When the reaction [C4H12NSi]* + Ru(cymene)(chd) → [C4H12NSi]Ru(cymene)* + chd (Ru(cymene)(chd) = (1,3-cyclohexadiene)(p-cymene)ruthenium) at a full inhibitor layer of bis(dimethylamino)dimethylsilane (bound by SiMe2(NMe2)2 + H* → SiC4H12N* + C2H7N; 0.7 per nm²) on methylated amorphous SiO2 (a model of SiOCH), with 2.8 Si-CH3 and 1.4 OH per nm² (1.45 nm² cell) is calculated with ωB97M-V//r2SCAN+rVV10 (remark: not checked against measurements; from a constrained structure, not a true saddle; one patch of a glass that a learned potential made; the products lie above the transition state; the slab may have a lower form; the top may be a constrained point on the way into the layer), the transition-state energy relative to the separated reactants is 1.47 eV.

When C trapped at a vacancy of Al in CuAl2 (space group I4/mcm) (C next to 4 Al) is calculated with DFT-r2SCAN, the minimum C-Al distance is 1.92 Å, the offset of the carbon atom from the closest occupied aluminum site (perfect-crystal position) is 1.60 Å and the separation between the carbon atom and the closest vacant aluminum lattice site is 2.9 Å.